{"compound": "(1 0 0) GaMgSc surface", "space_group": "No. 62", "system": "13.0 Å thick film", "method": "GGA-PBEsol", "vacuum work function [eV]": 3.00}
{"compound": "(0 1 0) SiZnZr2 surface", "space_group": "No. 38", "system": "7.6 Å thick film", "method": "vdW-DF3-opt2", "vacuum work function [eV]": 4.05}